r²SCAN+rVV10 predicts that polar orthorhombic (Pca21) ZrO2 with Ca on 3.12% of the cation sites and compensating vacancies on 1.56% of the O sites (epitaxially strained to the (111) plane of the polar phase at -3% biaxial strain, in its own lowest-energy orientation, single Zr31CaO63 SQS) has an effective coordination number of Ca of 6.1, a mean bond length of Ca of 2.284 Å, an effective coordination number of Zr of 6.6, a mean bond length of Zr of 2.122 Å, an effective coordination number of O of 3.4 and a mean bond length of O of 2.124 Å. r²SCAN+rVV10 predicts that polar orthorhombic (Pca21) Hf0.5Zr0.5O2 with Ca on 3.12% of the cation sites and compensating vacancies on 1.56% of the O sites ((001) epitaxial film, -1% biaxial strain, alloy modeled by one Zr16Hf15CaO63 SQS) has an effective coordination number of Ca of 5.9, a mean bond length of Ca of 2.287 Å, an effective coordination number of Hf of 6.7, a mean bond length of Hf of 2.121 Å, an effective coordination number of Zr of 6.7 and a mean bond length of Zr of 2.135 Å. r²SCAN+rVV10 gives t-HfO2:Ca (P42/nmc) with 3.12% Ca on the cation sublattice and 1.56% charge-compensating V_O on the O sublattice (epitaxially strained to the (111) plane of the polar phase at 0% biaxial strain, in its own lowest-energy orientation, single Hf31CaO63 SQS) (remark: the tetragonal cell is distorted, and is tetragonal only on average) an effective coordination number of Ca of 6.5, a mean bond length of Ca of 2.336 Å, an effective coordination number of Hf of 6.6, a mean bond length of Hf of 2.132 Å, an effective coordination number of O of 3.4 and a mean bond length of O of 2.135 Å.